First-principles data

We ran rev-vdW-DF2 on an ordered monolayer of the phosphonic acid C4H11O3P (R-PO(OH)2 → RPO3* + H2, R = butyl) on clean Ag(111) (grafting density 4.63 molecules/nm², 1 per simulation cell) and found that its number of gauche bonds in the tails is 0 per cell, its mean number of bonds to the surface is 7 per molecule and its mean bond length from the molecule's O to the surface's Ag is 2.40 Å.